Computed values

wurtzite aluminum nitride, defect pair of a C-for-N substitution and a Be-for-Al substitution (C_N–Be_Al), charge +1, spin 1/2, about Cs symmetry, nucleus: Be with 3 N at 1.68 to 1.71 Å and 1 C at 1.85 Å, part of the defect, 1.85 Å from the atom with the most spin | PBEsol on HSE06 geometries (remark: this charge is never the stable one) | isotropic ⁹Be hyperfine coupling a 1.32 MHz | axial ⁹Be hyperfine coupling b (A∥ = a + 2b) -0.58 MHz | quadrupole coupling eQVzz/h of ⁹Be 1.02 MHz | net spin on the atom (in its Voronoi cell) -0.002 electrons
sapphire (alumina), Be-for-Al substitution (Be_Al), charge 0, spin 1/2, about C1 symmetry, nucleus: Be with 3 O at 1.59 to 1.61 Å, part of the defect, 2.74 Å from the atom with the most spin | PBEsol on HSE06 geometries | isotropic ⁹Be hyperfine coupling a 0.21 MHz | axial ⁹Be hyperfine coupling b (A∥ = a + 2b) -0.31 MHz | quadrupole coupling eQVzz/h of ⁹Be 1.89 MHz | net spin on the atom (in its Voronoi cell) -0.001 electrons
beta-Ga2O3 (C2/m), Be on Ga's site next to Zr on Ga's site, charge +1, spin 1/2, on the Ga site with 4 O at a mean 1.84 Å and the Ga site with 6 O at a mean 2.00 Å, about C1 symmetry, nucleus: Be with 4 O at 1.60 to 1.87 Å, part of the defect, 1.87 Å from the atom with the most spin | r²SCAN on HSE06 geometries | isotropic ⁹Be hyperfine coupling a 3.28 MHz | axial ⁹Be hyperfine coupling b (A∥ = a + 2b) -1.04 MHz | quadrupole coupling eQVzz/h of ⁹Be 0.90 MHz | net spin on the atom (in its Voronoi cell) -0.009 electrons
4H-silicon carbide, defect pair of a Mg-for-Si substitution and a Be-for-Si substitution (Mg_Si–Be_Si), 4H polytype, charge 0, spin 1, on the hexagonal site of Si and the hexagonal site of Si, about C1 symmetry, nucleus: Be with 3 C at 1.79 to 1.82 Å, part of the defect, 3.6 Å from the atom with the most spin | DD-PBE0 on HSE06 geometries (remark: may be spin-contaminated) | isotropic ⁹Be hyperfine coupling a -0.10 MHz | axial ⁹Be hyperfine coupling b (A∥ = a + 2b) 0.28 MHz | quadrupole coupling eQVzz/h of ⁹Be 1.40 MHz | net spin on the atom (in its Voronoi cell) -0.015 electrons
wurtzite gallium nitride, Be-for-Ga substitution (Be_Ga), charge 0, spin 1/2, about C3v symmetry, nucleus: Be with 3 N at 1.71 Å, part of the defect, 2.65 Å from the atom with the most spin | HSE06 | isotropic ⁹Be hyperfine coupling a 1.40 MHz | axial ⁹Be hyperfine coupling b (A∥ = a + 2b) -0.57 MHz | quadrupole coupling eQVzz/h of ⁹Be 2.09 MHz | field-gradient asymmetry η 0.00 | net spin on the atom (in its Voronoi cell) 0.006 electrons | net s spin on the atom (in its PAW sphere) -0.001 electrons
diamond (carbon), defect pair of a substitutional Mg dopant and a substitutional Be dopant (Mg_C–Be_C), charge +1, spin 1/2, about Cs symmetry, nucleus: Be with 6 C at 1.64 to 1.88 Å and 1 Mg at 1.91 Å, part of the defect, 3.51 Å from the atom with the most spin | r²SCAN on HSE06 geometries | isotropic ⁹Be hyperfine coupling a 0.28 MHz | axial ⁹Be hyperfine coupling b (A∥ = a + 2b) 0.32 MHz | quadrupole coupling eQVzz/h of ⁹Be 1.62 MHz | net spin on the atom (in its Voronoi cell) 0.001 electrons